| Formula | Space group | Functional | Bulk modulus [GPa] |
|---|---|---|---|
| MgPbSn4Se6 | P2/m | SevenNet-l3i5 (machine-learned potential) | 49 |